Relaxed structures from a DFT study of SiHCl3 adsorbed on Si-terminated PtSi(011) (axes b < a < c) precovered with 3.8 PF3 per nm²

They can include metastable forms and reference structures, such as a clean host or a free molecule. Learned potentials proposed many of the starting structures, and made any amorphous part.

A slab (Cl3F18HP6Pt48Si49), relaxed in rev-vdW-DF2 with the first 48 atoms held:
125
Lattice="13.2958 0 0 -5.9615 11.8844 0 0 0 27.5" pbc="T T F"
Si 6.135 1.099 6
Si 12.101 1.52 6
Si 1.321 4.07 6
Si 7.286 4.491 6
Si -3.494 7.041 6
Si 2.472 7.462 6
Si 4.988 10.012 6
Si -2.342 10.433 6
Pt 3.877 0.831 6.859
Pt 8.06 2.352 6.859
Pt -0.938 3.802 6.859
Pt 3.245 5.323 6.859
Pt 7.544 6.773 6.859
Pt -1.569 8.294 6.859
Pt 2.729 9.744 6.859
Pt 6.912 11.265 6.859
Pt 10.164 0.376 7.21
Pt 1.167 1.826 7.21
Pt 5.35 3.347 7.21
Pt 9.648 4.797 7.21
Pt 0.535 6.318 7.21
Pt 4.834 7.768 7.21
Pt -4.279 9.289 7.21
Pt 0.019 10.739 7.21
Si 7.906 0.108 8.069
Si 10.422 2.658 8.069
Si 3.091 3.079 8.069
Si 5.607 5.629 8.069
Si -1.723 6.051 8.069
Si 0.793 8.601 8.069
Si 6.758 9.022 8.069
Si -4.021 11.572 8.069
Si 4.608 0.151 9.099
Si 7.124 2.701 9.099
Si -0.206 3.122 9.099
Si 2.31 5.672 9.099
Si 8.275 6.093 9.099
Si -2.505 8.643 9.099
Si 3.461 9.065 9.099
Si 5.977 11.615 9.099
Pt 0.567 0.984 9.958
Pt 4.866 2.433 9.958
Pt 9.049 3.955 9.958
Pt 0.051 5.405 9.958
Pt 4.234 6.926 9.958
Pt 8.533 8.376 9.958
Pt -0.58 9.897 9.958
Pt 3.719 11.347 9.958
Pt -2.673 6.442 10.249
Pt 6.964 0.507 10.32
Pt 11.139 1.962 10.289
Pt 2.154 3.445 10.298
Pt 6.337 4.932 10.263
Pt 1.546 7.893 10.257
Pt 5.806 9.406 10.252
Pt -3.264 10.859 10.269
Si -1.928 4.273 11.047
Si 6.537 7.24 11.032
Si 2.911 1.281 11.094
Si -0.681 7.584 11.131
Si 1.696 10.213 11.062
Si 7.813 10.533 11.116
Si 8.898 1.697 11.275
Si 4.096 4.636 11.255
Si 5.626 1.61 12.25
Si 4.423 10.557 12.241
Si -0.419 1.157 12.253
Si 8.092 4.119 12.294
Si 0.803 4.567 12.26
Si 3.248 7.11 12.304
Si 9.221 7.593 12.279
Si -1.536 10.088 12.304
Pt 10.071 5.388 12.891
Pt 5.211 8.377 12.919
Pt 1.636 2.399 13.002
Pt 5.731 3.892 13.005
Pt 0.921 6.844 13.014
Pt 10.523 0.951 13.081
Pt -1.139 3.314 13.075
Pt 7.298 6.305 13.051
Pt 2.403 9.286 13.134
Pt -3.869 9.823 13.122
Pt 0.445 11.353 13.09
Pt 3.676 0.367 13.193
Pt -1.747 7.827 13.237
Pt 6.73 10.78 13.237
Pt 3.123 4.945 13.619
Pt 7.948 2.056 13.738
Si 1.382 0.134 13.945
Si 2.704 11.585 13.932
Si 3.93 2.598 14.126
Si -1.1 5.584 14.126
Si 5.232 6.279 14.249
Si 7.361 8.532 14.189
Si 0.174 9.056 14.201
Si 10.088 3.35 14.301
P 7.298 2.478 15.846
P 2.448 5.121 15.775
P 3.18 10.952 16.125
P 0.965 0.523 16.159
F 1.162 4.337 16.231
P -2.209 4.684 16.196
P 6.191 7.558 16.19
F 6.966 3.932 16.316
F 6.048 1.736 16.442
F 2.109 6.524 16.391
F 3.617 9.482 16.378
F -0.438 1.103 16.496
Cl -3.321 8.344 16.814
F 1.891 1.514 16.929
F 3.427 4.598 16.889
F 9.707 5.019 16.929
F 7.29 6.667 16.902
F 4.273 11.722 16.924
F 8.328 2.101 16.986
F -1.694 3.423 17.029
F 6.384 8.932 17.03
F -1.389 5.728 17.145
F 1.966 11.044 17.102
F -4.968 11.175 17.108
F 4.967 7.129 17.168
H -0.428 8.354 17.167
Cl -1.459 11.054 17.238
Si -1.618 9.055 17.687
Cl -1.74 8.831 19.713

A slab (Cl3F18HP6Pt48Si49), relaxed in rev-vdW-DF2 with the first 48 atoms held:
125
Lattice="13.2958 0 0 -5.9615 11.8844 0 0 0 27.5" pbc="T T F"
Si 6.135 1.099 6
Si 12.101 1.52 6
Si 1.321 4.07 6
Si 7.286 4.491 6
Si -3.494 7.041 6
Si 2.472 7.462 6
Si 4.988 10.012 6
Si -2.342 10.433 6
Pt 3.877 0.831 6.859
Pt 8.06 2.352 6.859
Pt -0.938 3.802 6.859
Pt 3.245 5.323 6.859
Pt 7.544 6.773 6.859
Pt -1.569 8.294 6.859
Pt 2.729 9.744 6.859
Pt 6.912 11.265 6.859
Pt 10.164 0.376 7.21
Pt 1.167 1.826 7.21
Pt 5.35 3.347 7.21
Pt 9.648 4.797 7.21
Pt 0.535 6.318 7.21
Pt 4.834 7.768 7.21
Pt -4.279 9.289 7.21
Pt 0.019 10.739 7.21
Si 7.906 0.108 8.069
Si 10.422 2.658 8.069
Si 3.091 3.079 8.069
Si 5.607 5.629 8.069
Si -1.723 6.051 8.069
Si 0.793 8.601 8.069
Si 6.758 9.022 8.069
Si -4.021 11.572 8.069
Si 4.608 0.151 9.099
Si 7.124 2.701 9.099
Si -0.206 3.122 9.099
Si 2.31 5.672 9.099
Si 8.275 6.093 9.099
Si -2.505 8.643 9.099
Si 3.461 9.065 9.099
Si 5.977 11.615 9.099
Pt 0.567 0.984 9.958
Pt 4.866 2.433 9.958
Pt 9.049 3.955 9.958
Pt 0.051 5.405 9.958
Pt 4.234 6.926 9.958
Pt 8.533 8.376 9.958
Pt -0.58 9.897 9.958
Pt 3.719 11.347 9.958
Pt 11.196 1.982 10.244
Pt -3.242 10.894 10.241
Pt 6.963 0.433 10.277
Pt 2.119 3.427 10.269
Pt 6.365 4.957 10.299
Pt -2.695 6.404 10.264
Pt 1.557 7.925 10.301
Pt 5.814 9.361 10.264
Si 8.921 1.674 11.047
Si 7.786 10.579 11.036
Si 2.826 1.298 11.113
Si -1.979 4.268 11.11
Si 4.091 4.658 11.093
Si -0.703 7.611 11.084
Si 6.557 7.222 11.257
Si 1.724 10.19 11.278
Si -1.55 10.164 12.248
Si -0.415 1.23 12.283
Si 5.489 1.623 12.251
Si 7.989 4.247 12.265
Si 0.711 4.593 12.275
Si 3.169 7.233 12.254
Si 9.159 7.562 12.303
Si 4.308 10.552 12.291
Pt 10.524 1.009 12.879
Pt -3.882 9.891 12.872
Pt 5.67 4.022 13.004
Pt 0.884 6.968 13.029
Pt 5.173 8.347 13.001
Pt 7.736 1.966 13.083
Pt 1.48 2.414 13.145
Pt 9.956 5.374 13.051
Pt 6.621 10.826 13.071
Pt 0.387 11.331 13.1
Pt 3.542 0.441 13.223
Pt -1.259 3.414 13.233
Pt 2.951 4.929 13.2
Pt -1.825 7.863 13.174
Pt 7.272 6.483 13.621
Pt 2.463 9.457 13.623
Si 3.768 2.765 13.938
Si -1.036 5.723 13.953
Si 4.817 6.176 14.148
Si 9.75 2.96 14.165
Si 7.533 8.953 14.238
Si -0.021 9.16 14.221
Si -4.701 11.839 14.199
Si 8.666 0.074 14.251
P 7.741 5.919 15.772
P 2.96 9.009 15.793
P 4.352 2.61 16.141
P -4.799 10.249 16.124
P 9.489 1.472 16.175
F 7.489 4.432 16.227
P -0.416 5.719 16.157
F 4.41 9.244 16.341
F 9.182 6.099 16.366
F 2.712 7.564 16.37
F 5.629 1.792 16.477
F 0.966 5.089 16.503
F 10.495 0.374 16.761
Cl 0.043 1.987 16.824
F -4.175 8.916 16.8
F 4.63 3.938 16.912
F 6.928 6.643 16.907
F -0.291 7.098 16.875
F 2.166 9.818 16.885
F -3.74 11.157 16.965
F 8.202 1.255 17.097
F 3.325 1.936 17.1
F 7.266 10.477 17.107
F 10.073 2.632 17.153
F -1.349 4.968 17.152
Si 0.353 1.79 18.846
H 1.282 0.674 19.096
Cl 1.191 3.535 19.533
Cl 11.88 1.468 19.801

A slab (Cl3F18HP6Pt48Si49), relaxed in rev-vdW-DF2 with the first 48 atoms held:
125
Lattice="13.2958 0 0 -5.9615 11.8844 0 0 0 27.5" pbc="T T F"
Si 6.135 1.099 6
Si 12.101 1.52 6
Si 1.321 4.07 6
Si 7.286 4.491 6
Si -3.494 7.041 6
Si 2.472 7.462 6
Si 4.988 10.012 6
Si -2.342 10.433 6
Pt 3.877 0.831 6.859
Pt 8.06 2.352 6.859
Pt -0.938 3.802 6.859
Pt 3.245 5.323 6.859
Pt 7.544 6.773 6.859
Pt -1.569 8.294 6.859
Pt 2.729 9.744 6.859
Pt 6.912 11.265 6.859
Pt 10.164 0.376 7.21
Pt 1.167 1.826 7.21
Pt 5.35 3.347 7.21
Pt 9.648 4.797 7.21
Pt 0.535 6.318 7.21
Pt 4.834 7.768 7.21
Pt -4.279 9.289 7.21
Pt 0.019 10.739 7.21
Si 7.906 0.108 8.069
Si 10.422 2.658 8.069
Si 3.091 3.079 8.069
Si 5.607 5.629 8.069
Si -1.723 6.051 8.069
Si 0.793 8.601 8.069
Si 6.758 9.022 8.069
Si -4.021 11.572 8.069
Si 4.608 0.151 9.099
Si 7.124 2.701 9.099
Si -0.206 3.122 9.099
Si 2.31 5.672 9.099
Si 8.275 6.093 9.099
Si -2.505 8.643 9.099
Si 3.461 9.065 9.099
Si 5.977 11.615 9.099
Pt 0.567 0.984 9.958
Pt 4.866 2.433 9.958
Pt 9.049 3.955 9.958
Pt 0.051 5.405 9.958
Pt 4.234 6.926 9.958
Pt 8.533 8.376 9.958
Pt -0.58 9.897 9.958
Pt 3.719 11.347 9.958
Pt 6.936 0.464 10.258
Pt 11.2 1.994 10.32
Pt 2.141 3.42 10.264
Pt 6.378 4.95 10.252
Pt -2.668 6.379 10.29
Pt 1.569 7.927 10.251
Pt 5.781 9.379 10.272
Pt -3.274 10.898 10.298
Si 4.115 4.633 11.033
Si -0.704 7.62 11.045
Si 8.943 1.638 11.063
Si 6.486 7.249 11.112
Si 1.695 10.22 11.134
Si 7.748 10.604 11.092
Si 2.882 1.283 11.254
Si -1.9 4.257 11.275
Si 8.029 4.229 12.242
Si -0.512 1.296 12.25
Si 5.475 1.636 12.305
Si 0.629 4.624 12.29
Si 3.224 7.192 12.278
Si 9.13 7.572 12.251
Si -1.664 10.195 12.26
Si 4.317 10.577 12.305
Pt 5.727 3.96 12.92
Pt 0.873 6.963 12.892
Pt 1.483 2.411 13.003
Pt -3.976 9.969 13.002
Pt 0.316 11.32 13.02
Pt 10.524 1.031 13.098
Pt 7.798 1.854 13.134
Pt 2.938 4.895 13.052
Pt 10.003 5.375 13.085
Pt -1.918 7.899 13.07
Pt 5.124 8.373 13.128
Pt 7.193 6.393 13.231
Pt 2.391 9.377 13.242
Pt 6.588 10.879 13.19
Pt 3.593 0.555 13.618
Pt -1.149 3.569 13.736
Si 9.718 3.153 13.937
Si 7.408 8.724 13.939
Si 1.133 0.222 14.126
Si 0.097 8.945 14.132
Si 4.898 5.955 14.186
Si 2.63 11.642 14.204
Si 3.843 3.04 14.251
Si -0.961 6.062 14.289
P 4.047 0.038 15.776
P -0.447 3.219 15.84
P 8.969 3.258 16.145
P 7.985 8.491 16.137
P 4.585 4.47 16.182
P -0.229 7.53 16.191
F -2.017 10.421 16.235
F 1.002 3.612 16.282
F 5.444 0.389 16.395
F 7.486 2.893 16.436
F 9.122 7.476 16.442
F -0.505 1.779 16.466
F 3.127 0.667 16.885
F 9.099 4.601 16.923
F 3.34 5.1 16.936
F 0.79 6.493 16.854
F -4.808 9.741 16.922
F -1.241 3.974 16.982
F 5.788 5.212 16.981
Cl 3.521 8.318 16.967
F 9.688 2.272 17.118
F -1.552 7.299 17.061
F 6.879 7.965 17.101
Cl 5.372 11.075 17.095
F 4.726 3.184 17.167
F 0.261 8.736 17.163
Si 3.849 10.043 18.001
Cl 2.176 11.219 18.009
H 4.231 9.727 19.391

A slab (Cl3F18HP6Pt48Si49), relaxed in rev-vdW-DF2 with the first 48 atoms held:
125
Lattice="13.2958 0 0 -5.9615 11.8844 0 0 0 27.5" pbc="T T F"
Si 6.135 1.099 6
Si 12.101 1.52 6
Si 1.321 4.07 6
Si 7.286 4.491 6
Si -3.494 7.041 6
Si 2.472 7.462 6
Si 4.988 10.012 6
Si -2.342 10.433 6
Pt 3.877 0.831 6.859
Pt 8.06 2.352 6.859
Pt -0.938 3.802 6.859
Pt 3.245 5.323 6.859
Pt 7.544 6.773 6.859
Pt -1.569 8.294 6.859
Pt 2.729 9.744 6.859
Pt 6.912 11.265 6.859
Pt 10.164 0.376 7.21
Pt 1.167 1.826 7.21
Pt 5.35 3.347 7.21
Pt 9.648 4.797 7.21
Pt 0.535 6.318 7.21
Pt 4.834 7.768 7.21
Pt -4.279 9.289 7.21
Pt 0.019 10.739 7.21
Si 7.906 0.108 8.069
Si 10.422 2.658 8.069
Si 3.091 3.079 8.069
Si 5.607 5.629 8.069
Si -1.723 6.051 8.069
Si 0.793 8.601 8.069
Si 6.758 9.022 8.069
Si -4.021 11.572 8.069
Si 4.608 0.151 9.099
Si 7.124 2.701 9.099
Si -0.206 3.122 9.099
Si 2.31 5.672 9.099
Si 8.275 6.093 9.099
Si -2.505 8.643 9.099
Si 3.461 9.065 9.099
Si 5.977 11.615 9.099
Pt 0.567 0.984 9.958
Pt 4.866 2.433 9.958
Pt 9.049 3.955 9.958
Pt 0.051 5.405 9.958
Pt 4.234 6.926 9.958
Pt 8.533 8.376 9.958
Pt -0.58 9.897 9.958
Pt 3.719 11.347 9.958
Pt 11.194 1.983 10.242
Pt 6.964 0.433 10.276
Pt 2.117 3.43 10.274
Pt 6.367 4.959 10.303
Pt -2.696 6.406 10.267
Pt 1.555 7.924 10.301
Pt 5.812 9.36 10.264
Pt -3.239 10.889 10.251
Si 8.919 1.675 11.047
Si 7.791 10.573 11.023
Si 2.829 1.3 11.103
Si -1.98 4.271 11.105
Si 4.094 4.659 11.094
Si -0.703 7.611 11.092
Si 6.555 7.224 11.263
Si 1.719 10.188 11.279
Si 5.5 1.625 12.247
Si -0.419 1.228 12.275
Si 7.992 4.255 12.27
Si 0.71 4.588 12.274
Si 3.17 7.227 12.255
Si 9.166 7.567 12.299
Si -1.547 10.156 12.255
Si 4.291 10.549 12.285
Pt 10.517 1.006 12.877
Pt -3.887 9.899 12.902
Pt 5.676 4.023 13.009
Pt 0.887 6.961 13.029
Pt 5.165 8.346 13.007
Pt 6.603 10.823 13.033
Pt 7.74 1.972 13.088
Pt 9.955 5.383 13.062
Pt 0.388 11.33 13.101
Pt 3.554 0.437 13.206
Pt 1.484 2.398 13.152
Pt -1.262 3.407 13.219
Pt 2.951 4.917 13.202
Pt -1.821 7.868 13.188
Pt 7.272 6.502 13.634
Pt 2.461 9.456 13.629
Si 3.783 2.76 13.936
Si -1.034 5.718 13.946
Si 4.816 6.169 14.149
Si 9.754 2.963 14.171
Si 7.54 8.983 14.233
Si -0.013 9.157 14.242
Si -4.713 11.882 14.163
Si 8.66 0.076 14.255
P 7.737 5.977 15.79
P 3 9.013 15.787
P -0.391 5.528 16.129
P 9.482 1.486 16.183
P 4.251 2.437 16.153
F 7.702 4.469 16.237
P -5.098 10.421 16.159
F 4.457 9.258 16.311
F 0.829 4.608 16.445
F 9.118 6.385 16.414
F 2.77 7.572 16.376
F 5.292 1.346 16.531
F -3.7 10.85 16.837
F 10.219 0.268 16.923
F 6.79 6.555 16.903
F 0.03 6.83 16.879
F 2.218 9.828 16.881
F 7.15 11.345 16.919
F 8.115 1.563 16.999
F 3.035 1.999 17.023
F 4.78 3.652 16.977
F 10.247 2.562 17.128
F -1.446 4.952 17.118
F 8.017 9.201 17.216
H -0.73 10.007 17.24
Cl -2.47 8.238 18.735
Si -1.064 9.721 18.653
Cl 0.61 9.089 19.647
Cl -1.773 11.413 19.557

A slab (Cl3F18HP6Pt48Si49), relaxed in rev-vdW-DF2 with the first 48 atoms held:
125
Lattice="13.2958 0 0 -5.9615 11.8844 0 0 0 27.5" pbc="T T F"
Si 6.135 1.099 6
Si 12.101 1.52 6
Si 1.321 4.07 6
Si 7.286 4.491 6
Si -3.494 7.041 6
Si 2.472 7.462 6
Si 4.988 10.012 6
Si -2.342 10.433 6
Pt 3.877 0.831 6.859
Pt 8.06 2.352 6.859
Pt -0.938 3.802 6.859
Pt 3.245 5.323 6.859
Pt 7.544 6.773 6.859
Pt -1.569 8.294 6.859
Pt 2.729 9.744 6.859
Pt 6.912 11.265 6.859
Pt 10.164 0.376 7.21
Pt 1.167 1.826 7.21
Pt 5.35 3.347 7.21
Pt 9.648 4.797 7.21
Pt 0.535 6.318 7.21
Pt 4.834 7.768 7.21
Pt -4.279 9.289 7.21
Pt 0.019 10.739 7.21
Si 7.906 0.108 8.069
Si 10.422 2.658 8.069
Si 3.091 3.079 8.069
Si 5.607 5.629 8.069
Si -1.723 6.051 8.069
Si 0.793 8.601 8.069
Si 6.758 9.022 8.069
Si -4.021 11.572 8.069
Si 4.608 0.151 9.099
Si 7.124 2.701 9.099
Si -0.206 3.122 9.099
Si 2.31 5.672 9.099
Si 8.275 6.093 9.099
Si -2.505 8.643 9.099
Si 3.461 9.065 9.099
Si 5.977 11.615 9.099
Pt 0.567 0.984 9.958
Pt 4.866 2.433 9.958
Pt 9.049 3.955 9.958
Pt 0.051 5.405 9.958
Pt 4.234 6.926 9.958
Pt 8.533 8.376 9.958
Pt -0.58 9.897 9.958
Pt 3.719 11.347 9.958
Pt 11.194 1.983 10.243
Pt 6.963 0.434 10.276
Pt 2.12 3.424 10.274
Pt 6.367 4.957 10.3
Pt -2.698 6.405 10.263
Pt 1.556 7.926 10.302
Pt 5.814 9.361 10.264
Pt -3.242 10.892 10.251
Si 8.918 1.675 11.049
Si 7.791 10.574 11.034
Si 2.829 1.297 11.12
Si -1.982 4.27 11.104
Si 4.095 4.655 11.092
Si -0.706 7.612 11.079
Si 6.557 7.223 11.258
Si 1.731 10.191 11.274
Si -0.418 1.232 12.275
Si 5.492 1.627 12.254
Si 7.989 4.249 12.268
Si 0.71 4.583 12.27
Si 3.181 7.226 12.25
Si 9.157 7.578 12.304
Si -1.56 10.171 12.252
Si 4.306 10.551 12.29
Pt 10.519 1.008 12.877
Pt -3.888 9.909 12.908
Pt 5.674 4.029 13.009
Pt 0.893 6.962 13.015
Pt 5.177 8.349 13.007
Pt 7.736 1.966 13.09
Pt 9.95 5.381 13.055
Pt 6.616 10.827 13.057
Pt 0.39 11.326 13.093
Pt 3.553 0.452 13.239
Pt 1.477 2.405 13.166
Pt -1.266 3.411 13.222
Pt 2.949 4.921 13.194
Pt -1.831 7.864 13.173
Pt 7.276 6.497 13.619
Pt 2.472 9.453 13.628
Si -1.037 5.721 13.935
Si 3.777 2.771 13.954
Si 4.82 6.174 14.142
Si 9.748 2.962 14.17
Si 0.008 9.124 14.161
Si -4.715 11.875 14.186
Si 8.666 0.071 14.256
Si 7.539 8.975 14.26
P 7.757 5.997 15.779
P 2.953 8.979 15.798
P -0.421 5.596 16.125
P 9.536 1.454 16.173
P 4.327 2.765 16.173
P -5.016 10.403 16.192
F 7.589 4.513 16.28
F 9.183 6.288 16.37
F 2.666 7.535 16.357
F 4.404 9.171 16.354
F 0.888 4.819 16.474
F 5.675 2.109 16.582
F 10.567 0.352 16.707
F 4.457 4.151 16.883
F 6.902 6.706 16.896
F -0.177 6.934 16.889
F -4.161 9.243 16.916
F 2.176 9.798 16.894
Cl -1.095 10.837 16.87
F 6.92 10.349 17.012
F 8.274 1.229 17.127
F 3.333 2.047 17.135
F -1.424 4.894 17.089
F 10.161 2.592 17.151
F -4.363 11.533 17.17
Si -1.281 10.699 18.91
H -2.694 10.503 19.277
Cl -0.168 9.111 19.563
Cl 5.393 0.537 19.753

A slab (Cl3F18HP6Pt48Si49), relaxed in rev-vdW-DF2 with the first 48 atoms held:
125
Lattice="13.2958 0 0 -5.9615 11.8844 0 0 0 27.5" pbc="T T F"
Si 6.135 1.099 6
Si 12.101 1.52 6
Si 1.321 4.07 6
Si 7.286 4.491 6
Si -3.494 7.041 6
Si 2.472 7.462 6
Si 4.988 10.012 6
Si -2.342 10.433 6
Pt 3.877 0.831 6.859
Pt 8.06 2.352 6.859
Pt -0.938 3.802 6.859
Pt 3.245 5.323 6.859
Pt 7.544 6.773 6.859
Pt -1.569 8.294 6.859
Pt 2.729 9.744 6.859
Pt 6.912 11.265 6.859
Pt 10.164 0.376 7.21
Pt 1.167 1.826 7.21
Pt 5.35 3.347 7.21
Pt 9.648 4.797 7.21
Pt 0.535 6.318 7.21
Pt 4.834 7.768 7.21
Pt -4.279 9.289 7.21
Pt 0.019 10.739 7.21
Si 7.906 0.108 8.069
Si 10.422 2.658 8.069
Si 3.091 3.079 8.069
Si 5.607 5.629 8.069
Si -1.723 6.051 8.069
Si 0.793 8.601 8.069
Si 6.758 9.022 8.069
Si -4.021 11.572 8.069
Si 4.608 0.151 9.099
Si 7.124 2.701 9.099
Si -0.206 3.122 9.099
Si 2.31 5.672 9.099
Si 8.275 6.093 9.099
Si -2.505 8.643 9.099
Si 3.461 9.065 9.099
Si 5.977 11.615 9.099
Pt 0.567 0.984 9.958
Pt 4.866 2.433 9.958
Pt 9.049 3.955 9.958
Pt 0.051 5.405 9.958
Pt 4.234 6.926 9.958
Pt 8.533 8.376 9.958
Pt -0.58 9.897 9.958
Pt 3.719 11.347 9.958
Pt 6.963 0.443 10.27
Pt 11.203 1.993 10.274
Pt 2.111 3.437 10.254
Pt 6.359 4.959 10.296
Pt -2.672 6.386 10.27
Pt 1.561 7.937 10.298
Pt 5.807 9.361 10.256
Pt -3.246 10.897 10.252
Si 8.921 1.688 11.029
Si 7.776 10.583 11.031
Si 2.821 1.308 11.107
Si 4.08 4.664 11.076
Si -0.693 7.596 11.082
Si 6.551 7.227 11.25
Si -1.949 4.254 11.269
Si 1.705 10.197 11.278
Si 5.459 1.63 12.244
Si -1.575 10.178 12.242
Si -0.485 1.265 12.255
Si 7.974 4.262 12.259
Si 0.632 4.66 12.298
Si 3.135 7.26 12.26
Si 9.14 7.564 12.3
Si 4.277 10.564 12.294
Pt 10.479 1.04 12.897
Pt -3.92 9.912 12.892
Pt 7.701 1.967 13.045
Pt 1.445 2.44 13.032
Pt 5.649 4.032 12.995
Pt 0.844 7.014 13.03
Pt 5.159 8.359 12.989
Pt 6.579 10.857 13.043
Pt 9.962 5.369 13.052
Pt -1.873 7.881 13.119
Pt 0.359 11.343 13.092
Pt 3.521 0.456 13.232
Pt 2.911 4.945 13.163
Pt -1.234 3.488 13.584
Pt 7.257 6.492 13.616
Pt 2.434 9.475 13.628
Si 3.733 2.788 13.915
Si 4.791 6.169 14.096
Si 8.611 0.069 14.238
Si 9.647 2.983 14.181
Si 7.497 8.976 14.207
Si -4.727 11.87 14.177
Si -1.038 5.935 14.25
Si -0.056 9.178 14.252
P -0.497 3.258 15.739
P 7.656 5.945 15.784
P 3.012 8.997 15.772
F 0.899 3.877 16.135
P 9.235 1.443 16.206
P 4.151 2.674 16.156
F 7.451 4.447 16.223
P -5.152 10.378 16.173
F 2.852 7.534 16.32
F 4.477 9.28 16.255
F -0.316 1.841 16.395
F 9.059 6.203 16.436
H -2.495 8.578 16.516
F 5.398 1.866 16.605
F 10.329 0.467 16.833
F 6.828 10.951 16.837
F -1.348 3.93 16.874
F 4.368 4.009 16.934
F 6.749 6.615 16.877
F 2.248 9.763 16.908
F 7.919 1.045 17.026
F 3.04 2.005 17.018
F 8.263 9.074 17.136
F -4.042 11.145 17.065
F 9.573 2.635 17.252
Cl -0.145 7.272 17.55
Si -1.621 8.698 17.697
Cl -0.769 10.558 17.754
Cl -2.661 8.37 19.419

A slab (F18P6Pt48Si48), relaxed in rev-vdW-DF2 with the first 48 atoms held:
120
Lattice="13.2958 0 0 -5.9615 11.8844 0 0 0 27.5" pbc="T T F"
Si 6.135 1.099 6
Si 12.101 1.52 6
Si 1.321 4.07 6
Si 7.286 4.491 6
Si -3.494 7.041 6
Si 2.472 7.462 6
Si 4.988 10.012 6
Si -2.342 10.433 6
Pt 3.877 0.831 6.859
Pt 8.06 2.352 6.859
Pt -0.938 3.802 6.859
Pt 3.245 5.323 6.859
Pt 7.544 6.773 6.859
Pt -1.569 8.294 6.859
Pt 2.729 9.744 6.859
Pt 6.912 11.265 6.859
Pt 10.164 0.376 7.21
Pt 1.167 1.826 7.21
Pt 5.35 3.347 7.21
Pt 9.648 4.797 7.21
Pt 0.535 6.318 7.21
Pt 4.834 7.768 7.21
Pt -4.279 9.289 7.21
Pt 0.019 10.739 7.21
Si 7.906 0.108 8.069
Si 10.422 2.658 8.069
Si 3.091 3.079 8.069
Si 5.607 5.629 8.069
Si -1.723 6.051 8.069
Si 0.793 8.601 8.069
Si 6.758 9.022 8.069
Si -4.021 11.572 8.069
Si 4.608 0.151 9.099
Si 7.124 2.701 9.099
Si -0.206 3.122 9.099
Si 2.31 5.672 9.099
Si 8.275 6.093 9.099
Si -2.505 8.643 9.099
Si 3.461 9.065 9.099
Si 5.977 11.615 9.099
Pt 0.567 0.984 9.958
Pt 4.866 2.433 9.958
Pt 9.049 3.955 9.958
Pt 0.051 5.405 9.958
Pt 4.234 6.926 9.958
Pt 8.533 8.376 9.958
Pt -0.58 9.897 9.958
Pt 3.719 11.347 9.958
Pt -3.248 10.899 10.245
Pt 6.963 0.443 10.268
Pt 11.203 1.994 10.268
Pt 2.111 3.439 10.252
Pt 6.358 4.958 10.294
Pt -2.671 6.386 10.265
Pt 1.563 7.936 10.294
Pt 5.807 9.359 10.256
Si 8.918 1.691 11.029
Si 7.772 10.583 11.037
Si 2.822 1.308 11.102
Si 4.08 4.665 11.081
Si -0.692 7.594 11.082
Si -1.946 4.253 11.267
Si 6.547 7.225 11.252
Si 1.707 10.196 11.272
Si 5.458 1.633 12.246
Si -1.578 10.177 12.234
Si -0.484 1.262 12.252
Si 7.974 4.261 12.261
Si 0.631 4.661 12.303
Si 3.141 7.26 12.264
Si 9.136 7.562 12.302
Si 4.283 10.556 12.303
Pt 10.479 1.032 12.878
Pt -3.918 9.906 12.875
Pt 1.444 2.446 13.023
Pt 5.649 4.032 12.998
Pt 9.967 5.368 13.036
Pt 0.842 7.01 13.025
Pt 5.165 8.36 12.998
Pt 7.703 1.967 13.052
Pt -1.87 7.878 13.119
Pt 6.588 10.855 13.062
Pt 0.353 11.345 13.084
Pt 3.516 0.456 13.225
Pt 2.917 4.95 13.17
Pt -1.241 3.48 13.584
Pt 7.257 6.485 13.608
Pt 2.42 9.468 13.616
Si 3.73 2.789 13.912
Si 4.794 6.177 14.124
Si 8.609 0.054 14.22
Si 9.65 2.966 14.189
Si 7.503 8.975 14.234
Si -4.721 11.859 14.173
Si -1.034 5.933 14.259
Si -0.089 9.194 14.261
P -0.511 3.229 15.737
P 7.726 5.956 15.768
P 2.876 8.958 15.784
P 4.199 2.619 16.144
F 0.927 3.752 16.116
P 9.304 1.38 16.185
F 7.493 4.474 16.246
P -4.965 10.355 16.17
F 2.566 7.515 16.322
F 4.33 9.126 16.342
F -0.432 1.806 16.401
F 9.159 6.179 16.358
F 5.351 1.657 16.538
F 10.265 0.266 16.816
F 4.603 3.912 16.918
F -1.295 3.979 16.871
F 6.891 6.687 16.882
F -4.323 9.079 16.917
F 2.109 9.783 16.881
F 7.943 1.159 16.99
F 3.051 2.085 17.047
F 6.987 10.53 16.993
F -4.083 11.359 17.088
F 9.812 2.5 17.243
